DFT results

C (space group Fd-3m), Ag on C's site, charge +2, spin 1/2, about C3v symmetry, nucleus: C with 4 C at 1.52 to 1.54 Å, 3.64 Å from the atom with the most spin, mean of 3 alike | DD-PBE0 on HSE06 geometries | isotropic HFCC for ¹³C 8.63 MHz | ¹³C anisotropic hyperfine parameter b (A∥ = a + 2b) 1.73 MHz | atomic spin population (Voronoi partitioning) 0.011 electrons
4H-SiC, Cl substituting for C paired with P substituting for C, 4H polytype, charge -1, spin 1/2, on the hexagonal site of C and the quasi-cubic site of C, about C1 symmetry, nucleus: C with 4 Si at 1.86 to 1.89 Å, 4.42 Å from the atom with the most spin | PBEsol on HSE06 geometries (remark: probably depends on the cell's size) | isotropic HFCC for ¹³C 21.7 MHz | ¹³C anisotropic hyperfine parameter b (A∥ = a + 2b) 0.56 MHz | atomic spin population (Voronoi partitioning) 0.009 electrons